formula	functional	ΔE vs. initial structure [eV]
Si: silicon with 1 N and 2 Si added, structure 457599	PBEsol	1.00